Simulation summary

diamond cubic Si in Fd-3m, tin-nickel pair (Sn_Si–Ni_i), q = +1, S = 1/2, approximate Cs symmetry; PBEsol on HSE06 geometries (remark: sensitive to the k-mesh); net spin on all the Ni atoms: 0.09 electrons; net spin on all the Si atoms: 0.86 electrons; net spin on all the Sn atoms: 0.05 electrons